Cu3Se2 (R32), +2.4% biaxial strain in the (0001) plane
functional: PBEsol
DOS near E_F (about ±0.2 eV): 0.662 states/eV per atom
total energy per atom referenced to zero strain: 5.300 meV atom⁻¹
average in-plane stress (tensile positive): 2.476 GPa

epsilon1-Cu3Ge (Pmmn, no. 59), +2% equibiaxial strain in (001)
functional: r²SCAN
DOS near E_F (about ±0.2 eV): 0.253 states/eV per atom
total energy per atom referenced to zero strain: 4.920 meV atom⁻¹
average in-plane stress (tensile positive): 3.420 GPa

ZrIr3Ge2Si2 (Pm)
functional: LDA
DOS near E_F (about ±0.2 eV): 0.482 states/eV per atom

Ru4Pd4Ni (I4/mmm, no. 139), +2% [001] uniaxial strain
functional: AM05
DOS near E_F (about ±0.2 eV): 1.513 states/eV per atom

Hg8Ag (I4/mmm, no. 139), fixed Au8Ag cell
functional: PBEsol
DOS near E_F (about ±0.2 eV): 0.313 states/eV per atom

TaRu8 (I4/mmm, no. 139), [001] axis strained by +1%, remaining dimensions unchanged
functional: PBEsol
DOS near E_F (about ±0.2 eV): 1.127 states/eV per atom
total energy per atom referenced to zero strain: 1.916 meV atom⁻¹
uniaxial tensile stress (negative in compression): 4.636 GPa

TaFe2Al (P4/mmm), on the lattice of VFe2Al
functional: PBEsol
DOS near E_F (about ±0.2 eV): 0.365 states/eV per atom
average Fermi velocity: 2.673 10⁵ m/s

Sr3Al2In4 (C2/m)
functional: SG4
DOS near E_F (about ±0.2 eV): 0.404 states/eV per atom